Task: estimate the DFT-r2SCAN result for Ta<sub>2</sub>Be<sub>3</sub>Ge in #194 (face: (0 0 1)).
Answer: (001) surface energy (lowest-energy termination) 1.46 J/m^2 and electron work function ϕ of the (001) facet in its energetically favoured termination 4.44 eV